Computed values

compound & system & method & remark & result \\
\hline
2H-WS$_{2}$:Cl (P63/mmc, [Cl] = 5.7×10²⁰ cm⁻³, 1.56% of S sites) & bulk layered structure, periodically repeated neutral impurities, r2SCAN+rVV10 lattice of the pure host, spin-orbit coupling not included & TASK on r2SCAN+rVV10 geometries & not checked against measurements; its carriers are neither clearly free nor bound & net magnetisation per impurity atom 0.91 Bohr magnetons; on-site magnetic moment of chlorine 0.04 Bohr magnetons; magnetic moment on the ligands of Cl 0.62 Bohr magnetons \\
P42/mnm phase of SnO$_{2}$ in which niobium substitutes for 3.12% of the tin atoms (8.6×10²⁰ dopants per cm³) & neutral dopants on a regular lattice, r2SCAN cell of the dopant-free crystal, SOC off & DFT (r2SCAN) & not checked against measurements; its carriers are neither clearly free nor bound & net magnetisation per impurity atom 0.54 Bohr magnetons; on-site magnetic moment of niobium 0.41 Bohr magnetons; magnetic moment on the ligands of Nb -0.04 Bohr magnetons \\
heavily N-doped Si$_{3}$Ge (P-4m2) with 6.25% substitution on the Ge sublattice (7.5×10²⁰ cm⁻³) & ordered alloy, periodic array of neutral dopants, at the undoped r2SCAN lattice, site symmetry m, no spin-orbit coupling & LAK on r2SCAN geometries & not checked against measurements; another form is close in energy, and other methods may prefer it & net magnetisation per impurity atom 1 Bohr magnetons; on-site magnetic moment of nitrogen 0.06 Bohr magnetons; magnetic moment on the ligands of N 0.26 Bohr magnetons \\
silicon (space group Fd-3m) substitutionally doped with nitrogen to 9.2×10²⁰ atoms/cm³ (1.85 atomic percent) & periodic impurity array (q = 0), undoped r2SCAN latt. params., site sym. 3m, w/o SOC & LAK on r2SCAN geometries & not checked against measurements; another form is close in energy, and other methods may prefer it & net magnetisation per impurity atom 1 Bohr magnetons; on-site magnetic moment of nitrogen 0.07 Bohr magnetons; magnetic moment on the ligands of N 0.26 Bohr magnetons \\
Mo-doped SnO$_{2}$ (P42/mnm, 6.25% of Sn sites substituted, 1.7×10²¹ cm⁻³) & neutral dopants on a regular lattice, r2SCAN cell of the dopant-free crystal, SOC off & LAK on r2SCAN geometries & not checked against measurements & net magnetisation per impurity atom 2 Bohr magnetons; on-site magnetic moment of molybdenum 1.71 Bohr magnetons; magnetic moment on the ligands of Mo 0.03 Bohr magnetons \\
In2O3 (Ia-3) with Mo on 6.25% of the In sites (1.9×10²¹ cm⁻³) & periodic array of neutral dopants, site beside 6 O, at the undoped r2SCAN lattice, site symmetry -3, no spin-orbit coupling & TASK on r2SCAN geometries & not checked against measurements; another form is close in energy, and other methods may prefer it & net magnetisation per impurity atom 2.99 Bohr magnetons; on-site magnetic moment of molybdenum 2.62 Bohr magnetons; magnetic moment on the ligands of Mo -0.11 Bohr magnetons \\
4H-SiC (P63mc) with N on 2.08% of the Si sites (1.0×10²¹ cm⁻³) & periodic array of neutral dopants, site beside 4 C (hexagonal), at the undoped r2SCAN lattice, site symmetry 3m, no spin-orbit coupling & TASK on r2SCAN geometries & not checked against measurements; another form is close in energy, and other methods may prefer it & net magnetisation per impurity atom 1 Bohr magnetons; on-site magnetic moment of nitrogen 0.26 Bohr magnetons; magnetic moment on the ligands of N 0.28 Bohr magnetons \\
β-Ga2O3 (C2/m) with Mo on 8.33% of the Ga sites (3.2×10²¹ cm⁻³) & periodic array of neutral dopants, site beside 6 O, at the undoped r2SCAN lattice, no spin-orbit coupling & TASK on r2SCAN geometries & not checked against measurements & net magnetisation per impurity atom 3 Bohr magnetons; on-site magnetic moment of molybdenum 2.64 Bohr magnetons; magnetic moment on the ligands of Mo -0.02 Bohr magnetons \\
R3m InGaZnO$_{4}$ with 11.1% of the Zn atoms replaced by Nb (1.4×10²¹ cm⁻³) & Ga and Zn ordered into separate layers, periodic impurities in the neutral charge state, lattice vectors from r2SCAN before doping, SOC off & HSE06 on r2SCAN geometries & not checked against measurements; its carriers are neither clearly free nor bound & net magnetisation per impurity atom 2 Bohr magnetons; on-site magnetic moment of niobium 1.51 Bohr magnetons; magnetic moment on the ligands of Nb 0.05 Bohr magnetons \\
C2/m β-Ga$_{2}$O$_{3}$ with 2.5% Ce substitution on the Ga sublattice (9.5×10²⁰ dopants/cm³) & ordered neutral dopants, site CN = 6 (O neighbors), undoped-host lattice (r2SCAN), w/o SOC & LAK on r2SCAN geometries & not checked against measurements; dopant states pin the Fermi level, so the carrier count is an estimate & net magnetisation per impurity atom -0.87 Bohr magnetons; on-site magnetic moment of cerium -0.88 Bohr magnetons; magnetic moment on the ligands of Ce 0.04 Bohr magnetons \\
hexagonal SiC (4H, P6₃mc) containing 7.6×10²⁰ N atoms/cm³ in place of 1.56% of the Si atoms & periodically repeated neutral dopants, k site coordinated by 4 C, r2SCAN lattice constants of the pristine host, site symmetry m, no SOC & TASK on r2SCAN geometries & not checked against measurements; another form is close in energy, and other methods may prefer it & net magnetisation per impurity atom 1 Bohr magnetons; on-site magnetic moment of nitrogen 0.26 Bohr magnetons; magnetic moment on the ligands of N 0.27 Bohr magnetons \\
1.3×10²¹ cm⁻³ In-doped SiC (polytype 4H, P63mc, Si-site dopant fraction 2.78%) & periodic neutral impurity centers of 3m symmetry, hexagonal site with a first shell of 4 C, pristine r2SCAN lattice vectors, non-SOC calculation & HSE06 on r2SCAN geometries & not checked against measurements; another form is close in energy, and other methods may prefer it; its carriers are neither clearly free nor bound & net magnetisation per impurity atom 1 Bohr magnetons; on-site magnetic moment of indium 0.08 Bohr magnetons; magnetic moment on the ligands of In 0.34 Bohr magnetons \\
F-43m 3C-SiC with 0.926% Al occupancy of the C site (4.5×10²⁰ cm⁻³) & neutral dopants on a regular lattice, r2SCAN cell of the dopant-free crystal, SOC off & TASK on r2SCAN geometries & not checked against measurements & net magnetisation per impurity atom 1 Bohr magnetons; on-site magnetic moment of aluminum 0.15 Bohr magnetons; magnetic moment on the ligands of Al 0.20 Bohr magnetons \\
4H-SiC (P63mc) with In on 2.08% of the Si sites (1.0×10²¹ cm⁻³) & periodic array of neutral dopants, site beside 4 C (hexagonal), at the undoped r2SCAN lattice, site symmetry 3m, no spin-orbit coupling & LAK on r2SCAN geometries & not checked against measurements; another form is close in energy, and other methods may prefer it & net magnetisation per impurity atom 0.23 Bohr magnetons; on-site magnetic moment of indium 0.01 Bohr magnetons; magnetic moment on the ligands of In 0.06 Bohr magnetons \\
2H-phase MoTe$_{2}$ (P63/mmc) with 12.5% substitution of Ta for Mo (dopant density 1.6×10²¹ cm⁻³) & bulk layered structure, periodically repeated neutral impurities, r2SCAN+rVV10 lattice of the pure host, spin-orbit coupling not included & TASK on r2SCAN+rVV10 geometries & not checked against measurements & net magnetisation per impurity atom 0.29 Bohr magnetons; on-site magnetic moment of tantalum 0.03 Bohr magnetons; magnetic moment on the ligands of Ta -0.02 Bohr magnetons \\
1.0×10²¹ cm⁻³ Al-doped SiC (polytype 4H, P63mc, C-site dopant fraction 2.08%) & periodic neutral impurity centers of 3m symmetry, hexagonal site with a first shell of 4 Si, pristine r2SCAN lattice vectors, non-SOC calculation & TASK on r2SCAN geometries & not checked against measurements; another form is close in energy, and other methods may prefer it & net magnetisation per impurity atom 1 Bohr magnetons; on-site magnetic moment of aluminum 0.15 Bohr magnetons; magnetic moment on the ligands of Al 0.20 Bohr magnetons \\